Simulation summary

compound & symmetry & system & functional & remark & result \\
\hline
perovskite modification of GdScO3 & - & biaxially strained (001) film, ε = 0%, Pnma structure, pseudocubic axes apc ≤ bpc & GGA-PBEsol & not checked against measurements; functionals give different space groups & lattice constant a 3.939 Å; lattice constant b 3.939 Å; lattice constant c 3.942 Å; volume per formula unit 61.08 Å³; mean bond angle at the anions that join octahedra 141.0 degrees; largest deviation of a cell angle from 90° 2.9 degrees \\
the aqueous cleavage of the Si-O bond of Si(OH)-O at a corner of the cube Si8O12, whose other corners bear H (a cluster model of SiO2) by HF & - & 3 further explicit waters, etchant at 1 mol/L, associative path & ωB97M-V/SMD//B3LYP-D4 & this method missed its lab check & electronic energy of the reactant complex relative to the separated reactants -35.0 kJ/mol; electronic energy of the first transition state relative to the separated reactants (Si-F forms) -47.1 kJ/mol; electronic energy of the intermediate relative to the separated reactants (adduct) -50.3 kJ/mol; electronic energy of the second transition state relative to the separated reactants (Si-O breaks and H transfer) 3.7 kJ/mol; electronic energy of the product complex relative to the separated reactants -43.3 kJ/mol \\
interstitial-type H defect near the interface of a monoclinic HfO2(001) layer on non-crystalline SiO2 & - & 0.6 Å into the monoclinic HfO2 from interface 2, bonded to 1 O at charge +2, bonded to 1 Hf + 1 Si at charge -1 & HSE06 hybrid DFT & one site in one model; its depth differs with its charge; this method missed its lab check; includes rebonding & mass-weighted displacement ΔQ between the charge states (+1/-1) 11.8 amu^½ Å \\
aqueous cleavage of the Si-O bond of Si(OH)3-OAl(OH)3⁻ (a cluster model of a silicate of Al) by water & - & extra explicit H2O: 3, medium: pure water, mechanism: associative & ωB97M-V/C-PCM//B3LYP-D4 & this method missed its lab check; the metal has fewer neighbors than in many solids, so may react far more easily than its film; the metal may hold too few waters; forms with a further bridge, which can be much lower, were left out & Gibbs energy barrier at 25 °C (largest rise from the reactants or any minimum reached first) 114.9 kJ/mol; log10 of the Eyring rate per bond in s⁻¹ (25 °C, in pure water) -7.3 \\
gas-phase addition reaction of MoO2F2 with HCl giving MoO(OH)ClF2 & - & - & ωB97X-D3(BJ) & - & Hirshfeld charge on the Mo in the first reactant 1.10 e; H-Cl distance (reacting bond in the second reactant) 1.28 Å; H-Cl Mayer bond order (reacting bond in the second reactant) 0.99 \\
gas-phase dissociation SnCl4(thf) → SnCl3(thf) + Cl & - & thf: tetrahydrofuran & PBE0-D3(BJ)//ωB97X-D3(BJ) & not checked against measurements & bond dissociation energy at 0 K 3.37 eV \\
Si(111) terminated with one F per outermost Si atom & - & etch step (*Si)3SiF + Cl(g) → (*Si)2SiClF + *Si• (Cl• breaking the Si-Si back bond), 1.15 nm² surface cell & HSE06-D3(BJ)//r2SCAN+rVV10 & this method missed its lab check on barriers; a barrierless path may exist; its electronic state is in doubt; semilocal DFT tends to lower or remove radicals' barriers; the saddle may be that of another motion; without the halogen atom's spin-orbit coupling & transition-state energy (relative to the separated reactants) -0.91 eV \\
amorphous phase of InGaZnO4 (270 K/ps quench) & - & Ga atom (bonded to 3 O and 1 H; to 4 O without the defect; 1.73 Å from the defect) at an O vacancy holding one H (charge -1; as H on metal; the missing O was bonded to 1 In and 2 Ga; nearest metals Ga at 1.7 Å, Ga at 1.8 Å, In at 2.5 Å, Ga at 3.4 Å and Zn at 3.4 Å) & r2SCAN meta-GGA & such values missed their lab check; a learned potential made the glass; metals trap two of the electrons, and in HSE06 such forms are almost never as stable as charge +1; includes a lasting rearrangement of the glass & quadrupole coupling C_Q of ⁷¹Ga 28.5 MHz; field-gradient asymmetry η 0.54 \\
the transition state of the gas-phase reaction Ru(C2H5)Cp(CO)2 + C6H5OH → Ru(OC6H5)(C2H5)(CO)2 + CpH & - & singlet path; second reactant: a molecular model of a phenolic hydroxyl; surface modeled: an oxidised carbon mask, or a resist & ωB97X-D3(BJ) & - & H-C distance (forming bond) 1.30 Å; H-C Mayer bond order (forming bond) 0.57 \\
one F atom replacing O in the W(001)/o-Hf0.5Zr0.5O2/W(001) structure & - & 2.1 angstrom from the electrode's outer atomic plane at interface no. 1, bonding partners 2 Hf and 1 W, 7.5×10¹³ per square centimetre & LAK & one site in one model & number of Bader electrons that the electrode gains from the defect 0.31; Bader charge of the F atom -0.84 e \\
amorphous SiO2 of ordinary density, built by bond switching & - & reaction Si-O + H2O → Si-OH + H-O of one molecule with one Si-O bond, at one 1.62 Å bond picked for a low transition state, with the attacked Si bonded to 4 O, and the leaving O to 2 Si at an angle of 122° to the bond & transition-state theory on r2SCAN+rVV10 & not checked against measurements; the glass is a bond-switching model; the attacked bond doesn't fully break; no tunnelling or back reaction & log10 of the prefactor in s⁻¹ (including the zero-point term, 900 °C) 13.4 \\
interstitial hydrogen in amorphous indium gallium oxide (In:Ga = 1:1) & - & mean of the values at the individual sites & DD-PBE0 & a learned potential made the glass; not checked against measurements; leaves out levels buried in the valence band, so may be too shallow; some of its traps are shallow in r2SCAN, and may ionise in a larger cell & filled Kohn-Sham defect level relative to the conduction band minimum (charge -1, as a hydroxyl beside two trapped electrons) -1.90 eV \\
gas-phase DEA reaction SiH2=NH + e⁻ → SiHNH + H⁻ & - & parent molecule: silanimine & PBE0-D3(BJ)//ωB97X-D3(BJ) & not checked against measurements & thermochemical threshold energy at 0 K 2.65 eV \\
Al2La & Fd-3m & La on Al's site paired with interstitial Al, lowest such form found & PBEsol + dilute-defect thermodynamics & not checked against measurements & effective (Arrhenius) formation energy at 300 °C (stoichiometric crystal) 4.24 eV; effective (Arrhenius) formation energy at 300 °C (0.2 at.% excess Al) 5.23 eV; effective (Arrhenius) formation energy at 300 °C (0.2 at.% excess La) 2.94 eV \\
GeS2 with an amorphous structure & - & reaction Ge-S + H2O → Ge-OH + H-S of one molecule with one Ge-S bond, single typical site, bond length 2.22 Å, target Ge coordination: 4 S, leaving S coordination: 2 Ge, bond angle at S: 100°, molecule alongside but not yet reacted & r2SCAN+rVV10 & a learned potential made the glass & distance from the attacked Ge to the leaving S 2.23 Å; distance from the attacked Ge to the molecule's O 5.00 Å; distance from the molecule's O to the transferred H 0.97 Å; distance from the leaving S to the transferred H 2.84 Å \\
a Ga dangling bond (backed by two As and one O) near the interface of Al2O3 on Ga-terminated GaAs(001) & - & 0.5 Å into the GaAs from interface 2, the lower cation-terminated (001) face of GaAs against Al2O3 & r2SCAN meta-GGA & one site in one model; the same calculation in HSE06 failed its lab check on Si and SiC & effective correlation energy U (charge 0) 0.26 eV \\